AuRb4ICl2 (P2/m), O_Cl (site 2 of 2), substituted fraction x = 1/8
functional: PBEsol
net spin moment of the cell: 1 μB
largest spin moment on one atom: 0.965 μB

Mn2Cl2BrI (Cm), neutral V_I, supercell of 24 atoms
functional: mBEEF
net spin moment of the cell: 1 μB
largest spin moment on one atom: 4.567 μB

TiZrGe2O8 (P2), neutral V_Ge (site 2 of 2), supercell of 24 atoms
functional: mBJ
net spin moment of the cell: 4 μB
largest spin moment on one atom: 0.767 μB

Lu2SiO5 (P21/c), Ce substituting for Lu (site 2 of 2), 1 in 8
functional: r2SCAN
net spin moment of the cell: 1 μB
largest spin moment on one atom: 0.923 μB

rock-salt SrS (Fm-3m), neutral H interstitial, 32-atom cell
functional: PBEsol
net spin moment of the cell: 1 μB
largest spin moment on one atom: 0.413 μB

FeGe2 (I4/mcm), Cr substituting for Ge, 1 in 16
functional: PBEsol
remark: doubtful
net spin moment of the cell: 11.11 μB

Ag4SSe (P4mm), Pb substituting for Ag, 1 in 16
functional: r2SCAN+rVV10
remark: doubtful: the moment doesn't fit the electron count, so bands are partly filled on this k-mesh
net spin moment of the cell: 0.778 μB
largest spin moment on one atom: 0.143 μB

Mn7YO12 (Im-3), neutral V_O, supercell of 40 atoms
functional: HSE12
remark: not the ground state
net spin moment of the cell: 56.01 μB
largest spin moment on one atom: 4.185 μB

Mn2FeTaO6 (R3), Cr substituting for Mn (site 1 of 2), 1 in 8
functional: SOGGA
net spin moment of the cell: 17 μB
largest spin moment on one atom: 4.330 μB

Al6GaYN8 (P-42m), neutral V_N (next to 3 Al and 1 Y), supercell of 32 atoms
functional: r2SCAN+D3(BJ)
remark: doubtful
net spin moment of the cell: 1 μB

ferroelectric NbLiO3, Te_Li, substituted fraction x = 1/8
functional: HSE06
remark: doubtful
net spin moment of the cell: 0.250 μB
largest spin moment on one atom: 0.479 μB

Cu3P2O8 (R3), neutral O vacancy (2-fold site), 26-atom cell
functional: PBEsol
remark: not the ground state
net spin moment of the cell: 4 μB
largest spin moment on one atom: 0.580 μB